Crystal & Symmetry & System & Method & Remark & Result \\
\hline
chlorine-passivated Si(100)-2×1 surface with a single Cl on every dimer atom & - & I atom (in HfI3; bonded to Hf; one of 3 alike) of reacted HfI4 (split into ClHfI3 (with Cl from the slab, with no bond to the surface) and I (on Si)), coverage = 0.85/nm2 & r²SCAN on r²SCAN+rVV10 geometries & other products may be lower & Bader charge of I (ground state) -0.47 e; Bader charge of I (with the core hole, counting its charge) 0.16 e; adsorbate's gain of Bader electrons with the core hole (which overstates the charge transfer) 0.17 \\
NH2/NH-terminated a-Si3N4 (4.3 NH2 nm⁻², 4.3 NH nm⁻²) & - & I atom (bonded to Si of the surface; accepting an H bond from N) of reacted HfI4 (split into HfI3 (on N) and I (on Si)), coverage = 0.86/nm2 & r²SCAN on r²SCAN+rVV10 geometries & one small patch, and a learned potential made the glass; the surface is metastable, as it has a lower form; other products may be lower & Bader charge of I (ground state) -0.58 e; Bader charge of I (with the core hole, counting its charge) 0.06 e; adsorbate's gain of Bader electrons with the core hole (which overstates the charge transfer) 0.29 \\
rhodium & Fm-3m, no. 225 & I_i center, ground-state configuration, I adjacent to 6 Rh & r2SCAN & - & Bader charge of I 0.65 e; Bader volume of I 14.4 Å³ \\
a-Al2O3 (7.2 OH/nm²) & - & I atom (bonded to Si; accepting an H bond from O) of intact adsorbed SiH2I2, coverage = 0.90/nm2 & r²SCAN on r²SCAN+rVV10 geometries & one small patch, and a learned potential made the glass; the surface is metastable, as it has a lower form; partly dissociated, with a bond stretched by over 18%; a bond of the surface opens & Bader charge of I (ground state) -0.55 e; Bader charge of I (with the core hole, counting its charge) 0.12 e; adsorbate's gain of Bader electrons with the core hole (which overstates the charge transfer) 0.13 \\